With LDA, we obtain for Sc6AlN7 (space group No. 148) (remark: doubtful: it includes the strain energy of another functional's geometry) a formation energy of -2.42 eV per atom.
Calculations on InGa2Sb3 (space group Imm2) with PET-OMat-S (machine-learned potential) yield a formation energy of -0.12 eV per atom.